{"compound": "Ca3SrGe2O8", "space_group": "Amm2, #38", "method": "WC", "remark": "doubtful: it includes the strain energy of another functional's geometry", "mixing energy relative to Ca2GeO4 and Sr2GeO4 in the I4/mmm structure [meV/atom]": 8.925}